Compound & Space group & Method & Result \\
\hline
orthorhombic Eu$_3$BeO$_5$ & Pnma, orthorhombic & DFT (r2SCAN) & interband ε2 (0.5 eV) 6.3; interband ε2 (0.75 eV) 1.9; interband ε2 (1 eV) 0.87; interband ε2 (1.25 eV) 0.44; interband ε2 (1.5 eV) 0.20; interband ε2 (2 eV) 0.15 \\
triclinic C$_{16}$H$_{17}$ClO & P-1, triclinic & r2SCAN+rVV10 & field gradient Vzz (O) -18.5 ×10²¹ V/m²; field gradient's asymmetry (O) 0.34; quadrupole coupling size (O) 11.4 MHz; highest NQR line (O) 3.35 MHz; field gradient Vzz (Cl) 34.6 ×10²¹ V/m²; field gradient's asymmetry (Cl) 0.10 \\
Ba2Au4Zn3In & P-4m2 & DFT (r2SCAN) & field gradient Vzz (Ba) -1.98 ×10²¹ V/m²; field gradient's asymmetry (Ba) 0.33; quadrupole coupling size (Ba) 11.3 MHz; highest NQR line (Ba) 5.74 MHz; field gradient Vzz (In) -1.78 ×10²¹ V/m²; field gradient's asymmetry (In) 0.00 \\
hexagonal ordered Sr$_{0.5}$Ca$_{0.5}$Te & P6$_3$/mmc, hexagonal & r2SCAN+rVV10 & calculated least direct gap with spin-orbit coupling 2.38 eV \\
tetragonal Ir$_3$GaAl$_2$ & P4/mmm, tetragonal & DFT (r2SCAN) & states at the Fermi level per eV per atom of its element (Ir 5d) 0.33; states at the Fermi level per eV per atom of its element (Ga 4s) 0.025; states at the Fermi level per eV per atom of its element (Ga 4p) 0.083; states at the Fermi level per eV per atom of its element (Al 3p) 0.069 \\
monoclinic Np(PO$_4$)Cl & C2/m, monoclinic & DFT (r2SCAN) & volume 15.0 Å³/atom \\
monoclinic LaFeIn & C2/m, monoclinic & DFT (r2SCAN) & volume 24.1 Å³/atom \\
Mg4PdAu3 & R-3m & DFT (r2SCAN) & bulk modulus 95 GPa \\
orthorhombic Na$_2$Ni$_3$Se$_4$ & Fmmm, orthorhombic & DFT (r2SCAN) & mean Bader basin volume (Na) 10.7 Å³; mean Bader basin volume (Ni) 15.3 Å³; mean Bader basin volume (Se) 28.9 Å³ \\
orthorhombic ordered Ba$_{0.5}$Sr$_{0.5}$PdAs$_2$ & Amm2, orthorhombic & DFT (r2SCAN) & quadrupole coupling size (Sr) 6.69 MHz; highest NQR line (Sr) 1.07 MHz \\
monoclinic Sr$_2$ZnPtO$_6$ & C2/m, monoclinic & DFT (r2SCAN) & formation energy -1.80 eV/atom \\
Ho3InN & Pm-3m & DFT (r2SCAN) & shear modulus 73.7 GPa; Young's modulus 177 GPa; Poisson ratio 0.20; density 9.60 g/cm³; hydrostatic bulk modulus 97.7 GPa; universal anisotropy index 0.02 \\
orthorhombic MgGaF$_5$ & P2$_1$2$_1$2$_1$, orthorhombic & DFT (r2SCAN) & bulk modulus 74 GPa \\
α-tungsten(VI) oxide & P4/ncc, tetragonal & DFT (r2SCAN) & electrons per atom (filled shells, W 5d) 3.0; band centre from the valence band top (filled shells, W 5d) -4.29 eV; electrons per atom (filled shells, O 2p) 4.8; band centre from the valence band top (filled shells, O 2p) -2.61 eV \\
cubic AgRh$_4$Te$_8$ & F-43m, cubic & r2SCAN+rVV10 & states at Fermi level with spin-orbit coupling 0.46 per eV per atom \\
ZnH4C4O4 & C2 & DFT (r2SCAN) & calculated least direct gap 5.74 eV \\